With the study of doping limits (r2SCAN+rVV10, against HSE06's band edges), we obtain for tetragonal CuHgInTe3 [I-42d] a p-type doping limit relative to the valence band maximum of -0.01 eV, an n-type doping limit below the conduction band minimum of 0.21 eV and a doping limit (lesser of n-type and p-type) of -0.01 eV.